Task: estimate the r²SCAN result for the recoil ejection of Br from the surface of surface formed when 5.1 Br atoms per nm² are added to clean Si(100) with p(2×2) dimer buckling (topmost Br, bonded to 1 surface Si atom, initial velocity along the outward normal, 1.18 nm² supercell, T = 0 K).
Answer: initial length of the Br–Si bond to the surface 2.23 Å and atoms-in-molecules (AIM) charge on the kicked Br before the impulse -0.65 e

Q: What does RPBE//r²SCAN+rVV10 give for the reaction O-H* + BCl3 → O-BCl2* + HCl (first ligand exchange) on hydroxylated wurtzite ZnO(0001), with 5.6 bridging OH per nm² (1.08 nm² cell) (remark: not checked against measurements; other bonds change too; the polar slab has an unscreened field)?
A: The overall reaction energy ΔE (isolated reactants → isolated products) is -0.90 eV, the energy of the adsorbed products relative to the separated reactants, prior to desorption is -0.82 eV and the desorption energy E_des of the gaseous product is -0.07 eV.

Q: What does HSE06 on r²SCAN geometries give for a Zn atom (bonded to 4 O; to 5 O without the defect; 3.13 Å from the defect) at interstitial H (charge +1; as a hydroxyl; nearest metals Ga at 2.4 Å, Zn at 2.6 Å, Zn at 2.6 Å, Ga at 2.8 Å and Zn at 3.1 Å) in amorphous mixed oxide of indium, gallium and zinc in the atomic proportions 1:3:6 (remark: such values missed their lab check; a learned potential made the glass)?
A: The C_Q(⁶⁷Zn) is 15.7 MHz.

Q: What does LDA give for polar orthorhombic (Pca21) HfO2 with Sc on 6.25% of the cation sites and compensating vacancies on 1.56% of the O sites ((111) film at +2% biaxial strain, one quasi-random Hf30Sc2O63 cell, uniform polarization reversal with oxygen crossing the cation planes, through Pbcm) (remark: not checked against measurements)?
A: The energy barrier for polarization reversal is 174.9 meV per formula unit, the E_reversed − E_initial (dopants fixed in place) is -4.0 meV per formula unit and the switched charge density along c divided by two (Ps) is 69.6 μC/cm2.